the oxidative addition IrH(PF3)3(g) + N2H4(g) → IrH(NH2)2(PF3)3(g) was studied in ωB97X-D3(BJ), where its net charge on the Ir atom in reactant 1 by Hirshfeld partitioning equals -0.23 e, its reacting N–N bond distance in reactant 2 equals 1.42 Å, its Mayer bond order of the reacting N–N bond in the second reactant equals 1.08 and its Hirshfeld partial charge on N at the reaction site of the second reactant equals -0.23 e.